Calculated properties

| Crystal | System | Theory | Result |
|---|---|---|---|
| Si substituting for Al at the Σ7 (321)[-111] symmetric tilt grain boundary in CsCl-type RuAl | most stable site, one solute atom per 1.00 nm² | DFT-r2SCAN | d$_{min}$(Si-Ru) at the Si solute 2.37 Å; d$_{min}$(Si-Al) at the Si solute 2.71 Å; Bader charge of solute Si 0.71 e; volume of the Voronoi polyhedron around the Si solute 12.2 Å³ |
| Si-doped Σ7 (21$\bar{3}$0)[0001] symmetric tilt grain boundary of hcp Ru | most stable site, one solute atom per 0.61 nm² | DFT-r2SCAN | d$_{min}$(Si-Ru) at the Si solute 2.34 Å; Bader charge of solute Si 0.59 e; volume of the Voronoi polyhedron around the Si solute 13.3 Å³ |